Calculations on ZrO2:Co (Pca2₁, 3.12% cation-site substitution, 1.56% of O sites vacant for charge balance) (0 GPa, one Zr31CoO63 quasirandom supercell, spatially uniform +P to −P switching, tetragonal pathway) with r2SCAN+rVV10 (remark: not checked against measurements) yield a barrier height for polarization switching of 30.8 meV per formula unit, a ΔE(reversed − initial), same dopant site occupancy of 8.4 meV per formula unit and a P_s = ΔP/2 along the c axis of 49.3 μC/cm². Calculations on the second transition state in the aqueous oxidation of the Si-H bond of Si(OH)2F-H by peracetic acid (3 further explicit waters, etchant at 1 mol/L, multistep oxidation; at this point: H-O forms, Si-H breaks and O-O breaks) with ωB97M-V/SMD//B3LYP-D4 (remark: probably too high, as this functional overestimates saddles with a long O-O bond) yield a Si-H WBO (bond to leaving group) of 0.55, a central Si atomic charge (IAO) of 1.77 e and an IAO charge on the leaving H of -0.13 e. With transition-state theory on optB88-vdW//r2SCAN+rVV10, we obtain for HfI4 adsorbed on a full inhibitor layer of trimethoxy(propyl)silane (bound by Si(nPr)(OMe)3 + H* → SiC5H13O2* + CH4O; 2.8 per nm²), less one molecule per cell, on amorphous SiO2 with 4.1 OH per nm² (1.45 nm² cell) (remark: not checked against measurements; one patch of a glass that a learned potential made; the slab has a lower form; with estimated vibrations) a k_B T² d ln k_des/dT for molecular desorption at 250 °C of 1.46 eV, a base-10 logarithm of the rate constant for desorption of the intact molecule in s⁻¹ at 150 °C of 0.6, a base-10 logarithm of the rate constant for desorption of the intact molecule in s⁻¹ at 250 °C of 4.0 and a base-10 logarithm of the rate constant for desorption of the intact molecule in s⁻¹ at 350 °C of 6.2. With r2SCAN+rVV10, we obtain for tetrakis(dimethylamido)molybdenum adsorbed on a full inhibitor layer of (dimethylamino)trimethylsilane (bound by SiMe3(NMe2) → SiC5H14N* + ½ H2; 2.0 per nm²) on bare W(110) (1.48 nm² cell) a smallest adsorbate–inhibitor H–H separation of 2.20 Å, a h(Mo) of the precursor above the uppermost heavy atom of the unperturbed layer of 2.8 Å and a net Bader charge of the adsorbed molecule of 0.06 e. Calculations on Fe on the Ni site in NiSi (Pnma, No. 62) (chemical potentials bounded by the elemental phases or spontaneous vacancy formation, competing compounds not considered) with PBEsol on r2SCAN geometries (remark: not checked against measurements) yield a Fe impurity formation energy in the Ni-rich limit, referenced to bulk Fe of 0.04 eV and a Fe impurity formation energy in the Si-rich limit, referenced to bulk Fe of -1.14 eV. With ωB97X-D3(BJ), we obtain for gaseous Ag(C2H4)⁻ (singlet, in loosely held pieces, anion of: (ethylene)silver) a ZPVE of 1.394 eV, a harmonic wavenumber of the lowest-frequency vibration of 39 cm^-1 and a highest harmonic vibrational frequency of 3233 cm^-1. With CCSD(T)//PBE0-D3(BJ), we obtain for the gas-phase reaction Ru(EtCp)Me(CO)2 + H2 → RuHMe(CO)2 + EtCpH (remark: not checked against measurements; the saddle lies below the separated products; oxidative addition wasn't searched) a Δ‡H (one step, 298 K, from separated reactants) of 243.2 kJ mol⁻¹. With RPBE//rev-vdW-DF2, we obtain for SiCl3CH3 adsorbed on Mo(110) (remark: the same calculation in rev-vdW-DF2 missed its lab check) a chemisorption or physisorption energy (negative if bound) of 0.35 eV and a formation energy relative to CH4(g), SiH4(g), HCl(g) and H2(g) of -1.62 eV.